Simulation summary

We ran PBEsol on HfZrO4 (P-4m2) (-1.5% biaxial strain in the (001) plane) and found that its strain energy E<sub>s</sub> is 9.660 meV/atom and its average in-plane stress (σ<sub>xx</sub> + σ<sub>yy</sub>)/2 (tensile > 0) is -9.265 GPa.

We ran MS2 on CaMg2Sb2 (P-3m1) (+1.5% biaxial strain in the (0001) plane, other dimensions held) and found that its strain energy E<sub>s</sub> is 4.241 meV/atom and its average in-plane stress (σ<sub>xx</sub> + σ<sub>yy</sub>)/2 (tensile > 0) is 1.573 GPa.

We ran PET-OMAD-S+D3(BJ) (machine-learned potential) on S (sulphur) (No. 154) (+1.5% biaxial strain in the (0001) plane) and found that its strain energy E<sub>s</sub> is 1.043 meV/atom and its average in-plane stress (σ<sub>xx</sub> + σ<sub>yy</sub>)/2 (tensile > 0) is 0.514 GPa.

When GeScSbTe<sub>4</sub> (No. 119) (+0.75% uniaxial strain along [001]) is calculated with PBE, the strain energy E<sub>s</sub> is 0.481 meV/atom and the σ<sub>uniaxial</sub> (tensile > 0) is 0.692 GPa.

When ordered MgSe<sub>0.25</sub>Te<sub>0.75</sub> (No. 156) (+0.75% biaxial strain in the (0001) plane) is calculated with PBE, the strain energy E<sub>s</sub> is 0.693 meV/atom and the average in-plane stress (σ<sub>xx</sub> + σ<sub>yy</sub>)/2 (tensile > 0) is 0.453 GPa.

When Li<sub>2</sub>CaSiO<sub>4</sub> (lithium calcium orthosilicate) (No. 152) (-1.2% uniaxial strain along [0001]) is calculated with PET-OMat-S (machine-learned potential), the strain energy E<sub>s</sub> is 0.862 meV/atom and the σ<sub>uniaxial</sub> (tensile > 0) is -2.116 GPa.

When ordered Si<sub>0.5</sub>Sn<sub>0.5</sub> (No. 186) (-1% uniaxial strain along [1-100]) is calculated with GFN1-xTB (tight binding), the strain energy E<sub>s</sub> is 0.485 meV/atom and the σ<sub>uniaxial</sub> (tensile > 0) is -0.595 GPa.

We ran LDA on cadmium indium aluminum oxide (CdInAlO<sub>4</sub>) (No. 160) (+1.5% biaxial strain in the (0001) plane, other dimensions held) and found that its strain energy E<sub>s</sub> is 5.792 meV/atom and its average in-plane stress (σ<sub>xx</sub> + σ<sub>yy</sub>)/2 (tensile > 0) is 4.953 GPa.

We ran PET-OMat-S (machine-learned potential) on Sr2PdO3 (Immm) (+3.6% biaxial strain in the (001) plane, other dimensions held) and found that its strain energy E<sub>s</sub> is 26.07 meV/atom and its average in-plane stress (σ<sub>xx</sub> + σ<sub>yy</sub>)/2 (tensile > 0) is 6.733 GPa.

We ran PET-OMAD-S (machine-learned potential) on lead hafnium tin oxide (Pb<sub>2</sub>HfSnO<sub>6</sub>) (No. 99) (-1% biaxial strain in the (001) plane) and found that its strain energy E<sub>s</sub> is 2.194 meV/atom and its average in-plane stress (σ<sub>xx</sub> + σ<sub>yy</sub>)/2 (tensile > 0) is -2.529 GPa.

When WO<sub>3</sub> (tungstic oxide) (No. 129) (-2% biaxial strain in the (001) plane) is calculated with r2SCAN, the strain energy E<sub>s</sub> is 16.39 meV/atom and the average in-plane stress (σ<sub>xx</sub> + σ<sub>yy</sub>)/2 (tensile > 0) is -8.895 GPa.

We ran PBE on gallium aluminum nitride (GaAl<sub>5</sub>N<sub>6</sub>) (No. 157) (-2% biaxial strain in the (11-20) plane) and found that its strain energy E<sub>s</sub> is 10.98 meV/atom and its average in-plane stress (σ<sub>xx</sub> + σ<sub>yy</sub>)/2 (tensile > 0) is -8.143 GPa.

We ran PBEsol on alpha-ytterbium(II) hydride (+1% uniaxial strain along [100]) (remark: 4f levels left out) and found that its strain energy E<sub>s</sub> is 0.199 meV/atom and its σ<sub>uniaxial</sub> (tensile > 0) is 0.720 GPa.

When ordered AlP<sub>0.4</sub>As<sub>0.6</sub> (No. 160) (+1% biaxial strain in the (0001) plane, other dimensions held) is calculated with GFN1-xTB (tight binding), the strain energy E<sub>s</sub> is 2.152 meV/atom and the average in-plane stress (σ<sub>xx</sub> + σ<sub>yy</sub>)/2 (tensile > 0) is 1.562 GPa.

When lanthanum gold antimonide (La<sub>2</sub>Au<sub>3</sub>Sb) (No. 25) (+0.5% biaxial strain in the (001) plane) is calculated with PET-MAD-S 1.6 (machine-learned potential), the strain energy E<sub>s</sub> is 0.321 meV/atom and the average in-plane stress (σ<sub>xx</sub> + σ<sub>yy</sub>)/2 (tensile > 0) is 0.397 GPa.

When SbFeO<sub>3</sub> (No. 160) (+4.5% uniaxial strain along [1-100], other dimensions held) is calculated with PET-OMat-S (machine-learned potential), the strain energy E<sub>s</sub> is 14.50 meV/atom and the σ<sub>uniaxial</sub> (tensile > 0) is 7.158 GPa.

We ran PBE on Cs4InVP4 (I222, no. 23) (applied [010]–[100] shear of +2.25%) and found that its strain energy E<sub>s</sub> is 0.808 meV/atom and its shear stress τ is 0.320 GPa.

We ran Stillinger-Weber (force field) on ordered Cd<sub>0.5</sub>Zn<sub>0.5</sub>S<sub>0.5</sub>Se<sub>0.5</sub> (No. 156) (+1.5% biaxial strain in the (11-20) plane) and found that its strain energy E<sub>s</sub> is 4.177 meV/atom and its average in-plane stress (σ<sub>xx</sub> + σ<sub>yy</sub>)/2 (tensile > 0) is 1.880 GPa.

When RbAu (rubidium auride) (No. 221) (-4.5% biaxial strain in the (001) plane, other dimensions held) is calculated with r2SCAN, the strain energy E<sub>s</sub> is 18.24 meV/atom and the average in-plane stress (σ<sub>xx</sub> + σ<sub>yy</sub>)/2 (tensile > 0) is -2.007 GPa.

We ran PBEsol on a two-dimensional (2D) nanosheet of MoTe<sub>4</sub>Br (+2% uniaxial strain in its plane, at right angles to a shortest lattice vector, other dimensions held) and found that its strain energy E<sub>s</sub> is -0.310 meV/atom and its σ<sub>2D</sub> (uniaxial, tensile positive) is 0.076 N/m.

When ordered Ga<sub>0.5</sub>AlIn<sub>0.5</sub>O<sub>3</sub> (No. 146) (+2.25% shear strain between [1-100] and [0001]) is calculated with PBEsol, the strain energy E<sub>s</sub> is 1.416 meV/atom and the shear stress τ is 2.041 GPa.

When Pt8GeSi3 (P2/m) (-0.5% biaxial strain in the (001) plane) is calculated with LDA (remark: doubtful: it includes the strain energy of another functional's geometry), the strain energy E<sub>s</sub> is -0.430 meV/atom.

When BN (boron nitride) (No. 187) (-0.8% biaxial strain in the (0001) plane) is calculated with rev-vdW-DF2, the strain energy E<sub>s</sub> is 4.064 meV/atom and the average in-plane stress (σ<sub>xx</sub> + σ<sub>yy</sub>)/2 (tensile > 0) is -9.070 GPa.

We ran PBE on K6ZnS4 (P63mc) (-0.75% uniaxial strain along [11-20]) and found that its strain energy E<sub>s</sub> is 0.168 meV/atom and its σ<sub>uniaxial</sub> (tensile > 0) is -0.245 GPa.